First-principles data

rev-vdW-DF2 gives a 2D sheet of HfSTe [P3m1] (2-layer) (remark: doubtful: the differences between the cells may be largely numerical noise or rounding) a density of states within about 0.2 eV of the Fermi level of 0.162 states/eV per atom.
DFT (r2SCAN) gives the (110) surface plane of SnTiSe4 [Imma] (film 5.3 angstroms in thickness) a theoretical band gap of 0.7 eV.
DFT (PBEsol) predicts that substitutional cadmium on the indium site in AlInZnO4 [Imma] (on 1 of 4 sublattice sites) has a net spin moment of the cell of 1 μB and a largest spin moment on one atom of 0.133 μB.
DFT (PBE) gives the (110) surface plane of TaScO4 [I4_1md] (film 9.5 angstroms in thickness) a theoretical band gap of 3.7 eV.
MACE-MPA-0 (machine-learned potential) predicts that a 2D sheet of NbCrS2Se2 [P2/m] (1 layer thick) (remark: doubtful: it includes the strain energy of another functional's geometry) has an energy of formation of -0.7 eV/atom.
hybrid DFT (HSE06) gives Zn3CdTe4 [P-43m] (remark: doubtful: it includes the strain energy of another functional's geometry) an energy of mixing from ZnTe and CdTe in the F-43m structure of 8.049 meV/atom.
DFT (PBEsol) gives MgAs2O6 [P4_2/mnm] a theoretical smallest direct gap of 0.675 eV.
GLLB-SC predicts that a 2D sheet of GeTiO3 [R-3] (2-layer) has a mean electron mass of 8.44 m_e.
DFT (PBEsol) predicts that the (001) surface plane of AlLiO2 [P4_12_12] (film 6.3 angstroms in thickness) has an electron affinity of 2.5 eV.
PBE+D3(BJ) gives TeSe11 [C2] a mean distance from Te to its 2 nearest neighbours of 2.639 Å and a mean distance from Se to its 2 nearest neighbours of 2.471 Å.
DFT (PBEsol) gives the (100) surface of ZrO2 [Pca21] (5.3 Å film) an electron affinity of 3.6 eV. As measured, ZrO2 (phase not stated) has an electron affinity of 2.5 eV.
DFT (PBE) predicts that the (11-20) surface plane of HfSiC2 [R3m] (film 8.3 angstroms in thickness) has a mean distance to the nearest neighbour of 1.939 Å, a distance between the film's outermost nuclei of 6.967 Å and a shortest distance between two atoms of 1.815 Å.